{"compound": "KClF", "space_group": "I4/mmm", "method": "r2SCAN shifted to the HSE06 gap", "Abbe value": 25}
{"compound": "KAgBeF5", "space_group": "C2/c", "method": "r2SCAN shifted to the HSE06 gap", "Abbe value": 5.5}
{"compound": "triclinic C12H10Cl2HgN2", "space_group": "P-1", "method": "r2SCAN+rVV10 shifted to the HSE06 gap", "Abbe value": 7.9}
{"compound": "triclinic C15H19NO", "space_group": "P-1", "method": "r2SCAN+rVV10 shifted to the HSE06 gap", "Abbe value": 14}
{"compound": "triclinic C14H10O2N2Br2", "space_group": "P-1", "method": "r2SCAN+rVV10 shifted to the HSE06 gap", "Abbe value": 4.6}
{"compound": "α-KrF2", "space_group": "I4/mmm", "method": "r2SCAN+rVV10 shifted to the HSE06 gap", "Abbe value": 31}
{"compound": "triclinic C10H10O3", "space_group": "P-1", "method": "r2SCAN+rVV10 shifted to the HSE06 gap", "Abbe value": 7.6}
{"compound": "triclinic C17H13ClN4O", "space_group": "P-1", "method": "r2SCAN+rVV10 shifted to the HSE06 gap", "Abbe value": 5.5}
{"compound": "C20H12Cl4N2", "space_group": "P21/c", "method": "r2SCAN+rVV10 shifted to the HSE06 gap", "Abbe value": 6.2}
{"compound": "tetragonal Br2FRb", "space_group": "P4/mmm", "method": "r2SCAN+rVV10 shifted to the HSE06 gap", "Abbe value": 15}
{"compound": "triclinic C16H22CdN4O8", "space_group": "P-1", "method": "r2SCAN+rVV10 shifted to the HSE06 gap", "Abbe value": 12}
{"compound": "triclinic C11H10F2O2", "space_group": "P-1", "method": "r2SCAN+rVV10 shifted to the HSE06 gap", "Abbe value": 9.3}
{"compound": "triclinic C9H10N4O2", "space_group": "P-1", "method": "r2SCAN+rVV10 shifted to the HSE06 gap", "Abbe value": 7.9}
{"compound": "triclinic C10H8N2O", "space_group": "P-1", "method": "r2SCAN+rVV10 shifted to the HSE06 gap", "Abbe value": 9.2}
{"compound": "KSeO2Cl", "space_group": "P21/m", "method": "r2SCAN shifted to the HSE06 gap", "Abbe value": 6.4}
{"compound": "triclinic C12H12ClFN2O3", "space_group": "P-1", "method": "r2SCAN+rVV10 shifted to the HSE06 gap", "Abbe value": 5.8}